Calculated properties

Q: What does SevenNet-l3i5 (machine-learned potential) give for rhombohedral WNbCSi (space group R3m)?
A: The volume is 13.6 Å³ per atom.

Task: estimate the PET-OMat-S (machine-learned potential) result for a nanosheet of HfSeTe (under an in-plane biaxial strain of +1.2%).
Answer: lowest optical phonon at the zone centre (negative if imaginary) 42.12 cm⁻¹

Task: estimate the DFT-PBEsol result for monoclinic Pd4SiGe3 (space group P2_1/m) (pressurized to 3 GPa).
Answer: volume 15.2 Å³ per atom

Q: What does r²SCAN+D3(BJ) give for triclinic InGaAl2Sb4 (space group P1) (54% unlike-species pairs, P1 ordering)?
A: The calculated band gap is 0.73 eV.

Task: estimate the DFT (r2SCAN) result for tetragonal HfZrSiGeO8 (space group I-4m2) (+3.6% isotropic strain within the (001) plane).
Answer: hole mass (harmonic mean over directions) 2.518 m_e

Q: What does DFT-PBEsol give for In2Al3P5 (space group Imm2) (+1% biaxial strain in the (100) plane) (remark: without LO-TO splitting)?
A: The highest zone-center phonon is 429 cm⁻¹.

Task: estimate the GW (G₀W₀@PBE) result for trigonal Al2PAs (space group P3m1).
Answer: calculated band gap 2.42 eV

Q: What does GFN1-xTB (tight binding) give for monoclinic GeSi2N4 (space group Cc) (+1% isotropic strain within the (010) plane)?
A: The calculated band gap is 3.38 eV.

Q: What does DFT-PBEsol give for SnS2 (space group I4/m)?
A: The lattice constant a is 13.09 Å, the lattice constant c is 3.716 Å, the density is 3.812 g/cm³, the mean distance to the nearest neighbour is 2.529 Å, the shortest distance from S to its first shell of neighbours is 2.511 Å and the longest distance from S to its first shell of neighbours is 2.623 Å.
Measurements on SnS2 (berndtite (beta), P-3m1) find a density of 4.46 g/cm³.

Q: What does PBE+D3(BJ) give for VMoSSe3 (space group P3m1) (on the lattice of TaMoSSe3)?
A: The mean distance to the nearest neighbour is 2.480 Å and the mean distance from the V site to its 6 nearest neighbours is 2.492 Å.

Task: estimate the GW (G₀W₀@PBE) result for trigonal Sb2AlP2As (space group P3m1).
Answer: calculated smallest direct gap 1.430 eV

Q: What does PET-OMat-S (machine-learned potential) give for rhombohedral PtCo3GeSi3 (space group R3)?
A: The shear modulus (Hill average) is 67.04 GPa, the Young's modulus (Hill average) is 180.0 GPa, the elastic constant C11 is 281.5 GPa, the elastic constant C12 is 146.6 GPa, the elastic constant C13 is 136.4 GPa and the elastic constant C33 is 314.2 GPa.